| Formula | Theory | Remark | Result |
|---|---|---|---|
| one Y atom on free-standing monolayer 1T-PtSe2 with two Se vacancies, one in each face and as close as they can be | HSE06+rVV10 on r2SCAN+rVV10 geometries | not checked against measurements; a trap on the path costs more to leave; leaving the opening costs more | penetration barrier through the sheet from the landing site 0.47 eV |
| one Re atom on free-standing monolayer h-BN with a 21.8° tilt boundary of pentagons and heptagons, with N-N bonds | r2SCAN+rVV10 | not checked against measurements; the saddle is unconfirmed; a trap on the path costs more to leave; from below, a trap on the path costs more to leave; assumes that the spin changes freely | E_a for penetration of the sheet from above, from the landing site 1.12 eV; through-layer migration barrier for an atom landing on the lower face, relative to its landing site 1.18 eV |